When ordered CuIn0.5Al0.5Se2 in Aem2, no. 39 is calculated with PET-OMAD-S (machine-learned potential), the ΔH_f is -0.5 eV/atom.
When Co3Fe3Mn in Fmm2, no. 42 is calculated with DFT (r2SCAN), the ΔH_f is -0.1 eV/atom.
When Sb2InSn in Cmmm, no. 65 is calculated with DFT (r2SCAN), the ΔH_f is 0.0 eV/atom.
We ran hybrid DFT (HSE06) on ordered Hf0.5Ti0.5In0.5Al0.25Ga0.25 in Pmm2, no. 25 and found that its ΔH_f is -0.3 eV/atom.
We ran hybrid DFT (HSE06) on IrMnP in P-62m, no. 189 and found that its ΔH_f is -0.6 eV/atom.
When LiBi2NbO6 in P21/c is calculated with DFT (PBEsol), the ΔH_f is -1.9 eV/atom.
When Mg2ZrAu in I4/mmm is calculated with DFT (LDA) (remark: doubtful: it includes the strain energy of another functional's geometry), the ΔH_f is -0.3 eV/atom.
When Co2Ir4GaAl in P4/mmm is calculated with DFT (LDA), the ΔH_f is -0.2 eV/atom.
When SnVO4 in Pmn21, no. 31 is calculated with DFT (r2SCAN), the ΔH_f is -2.1 eV/atom.
When CoRuMoSi3 in Pmm2, no. 25 is calculated with PET-OMat-S (machine-learned potential), the ΔH_f is -0.3 eV/atom.
We ran hybrid DFT (HSE06) on RuLiSe3 in R-3, no. 148 (remark: doubtful: it includes the strain energy of another functional's geometry) and found that its ΔH_f is -0.4 eV/atom.
We ran SevenNet-l3i5+D3(BJ) (machine-learned potential) on C6H8Al2O4 in P-1 and found that its ΔH_f is -0.8 eV/atom.
When InFe2O in I41/amd, no. 141 is calculated with DFT (PBEsol) (remark: not the ground state), the ΔH_f is -0.2 eV/atom.
We ran hybrid DFT (HSE06) on Al4CuNiRh2 in Amm2, no. 38 and found that its ΔH_f is -0.9 eV/atom.
We ran PET-MAD-S 1.6 (machine-learned potential) on HgBeGe2P4 in Aem2, no. 39 and found that its ΔH_f is -0.1 eV/atom.
When Ni4PtRu2Mn in P4/mmm, no. 123 is calculated with DFT (r2SCAN) (remark: doubtful), the ΔH_f is 0.1 eV/atom.
When SnSi4O9 in C2, no. 5 is calculated with DFT (r2SCAN), the ΔH_f is -2.7 eV/atom.
When V3TaB4 in P-1, no. 2 is calculated with SevenNet-l3i5 (machine-learned potential), the ΔH_f is -0.8 eV/atom.
When Ti3S2SeTe3 in R3, no. 146 is calculated with HSE06+D3(BJ) (remark: doubtful: it includes the strain energy of another functional's geometry), the ΔH_f is -1.1 eV/atom.
When MoTiZr2Si4 in Pm, no. 6 is calculated with rev-vdW-DF2 (remark: doubtful: it includes the strain energy of another functional's geometry), the ΔH_f is -0.7 eV/atom.
When WPd2Pt in I4/mmm is calculated with DFT (PBEsol), the ΔH_f is -0.2 eV/atom.
When Ni2Pd9Te in P4/mmm, no. 123 is calculated with MACE-MPA-0 (machine-learned potential), the ΔH_f is 0.0 eV/atom.
We ran DFT (PBEsol) on Zr2Hf3C4N in R3m, no. 160 and found that its ΔH_f is -1.2 eV/atom.
When Cu2Y2Zn in P4/mbm, no. 127 is calculated with r²SCAN+D3(BJ), the ΔH_f is -0.3 eV/atom.
When AlCu2Au in P4/mmm, no. 123 is calculated with DFT (r2SCAN), the ΔH_f is -0.2 eV/atom.
When ZnSrC2O6 in R-3, no. 148 is calculated with DFT (PBEsol), the ΔH_f is -1.9 eV/atom.
When HfPtIn5 in P4/mmm is calculated with DFT (r2SCAN), the ΔH_f is -0.3 eV/atom.
When CsAsS3 in Immm, no. 71 is calculated with DFT (r2SCAN), the ΔH_f is -0.6 eV/atom.
When AgCd2InSe4 in I-42m is calculated with AM05, the ΔH_f is -0.4 eV/atom.
We ran LAK on NiPtZr2 in Amm2, no. 38 (remark: doubtful: it includes the strain energy of another functional's geometry) and found that its ΔH_f is -0.8 eV/atom.
We ran rev-vdW-DF2 on Pt3TaSe6Te2 in P3m1, no. 156 and found that its ΔH_f is -0.4 eV/atom.
When Al4N3P in Amm2, no. 38 is calculated with PET-OMat-S (machine-learned potential), the ΔH_f is -1.0 eV/atom.